Calculated properties

formula  system  theory  remark  length of the shortest adsorbate-to-surface F-Hf bond [Å]  maximum change in C–F bond length upon adsorption [Å]  maximum change in C–H bond length upon adsorption [Å]
CHF₃ on fluorinated m-HfO₂(001) (7.6 bridging F/nm²)  coverage 0.95 per nm², intact  r2SCAN+rVV10  one of several forms of this termination; the surface is metastable, as it has a lower form  2.39  0.069  -0.004